Computed values

GGA-PBEsol run on Cs3SbTe3 (R3m) finished: volume = 45.1 Å³ per atom
GGA-PBEsol run on CaLu2Ru (P4/mmm) finished: bulk modulus = 53 GPa